Simulation summary

Compound  System  Theory  Remark  Vacuum level with the adsorbate relative to that of the adsorbate-free surface [eV]
amorphous SiO2 with 4.1 OH per nm²  adsorbed product of the step O-H* + (O)2WF4* → (O)3WF3* + HF (earlier: WF6 binds at O-H and loses F as HF, then the grafted group loses F as HF to another O-H), coverage 0.69 per nm²  r2SCAN on r2SCAN+rVV10 geometries  one small patch, and a learned potential made the glass; the surface is metastable, as it has a lower form; the product may have lower forms  0.37